Calculated properties

near-interfacial (V_O + N) defect in the a-Al$_2$O$_3$/bixbyite In$_2$O$_3$(001) heterostructure, depth in a-Al$_2$O$_3$ = 1.2 Å, relative to interface 1 by TASK (remark: one site in one model; a metastable level in HSE06; includes a wider rearrangement of the stack; the same calculation in HSE06 missed its lab check) -> ε(+4/+3) relative to the valence band maximum of bixbyite In$_2$O$_3$ 1.12 eV, ε(+3/+2) relative to the valence band maximum of bixbyite In$_2$O$_3$ 0.07 eV